DFT results

Calculations on substitutional La on the Hf site in m-hafnia (net magnetization 1 μB (q = 0), 0 μB (q = -1)) with r²SCAN + one-dimensional multiphonon theory with HSE06 coupling (remark: the host also self-traps holes; from an extrapolated curve; near or past the s-wave limit, so it only shows fast capture; such values missed their lab check badly, and real capture can be far faster) yield a direct multiphonon capture cross-section at 300 K (hole capture at charge -1) of 1.9e-15 cm².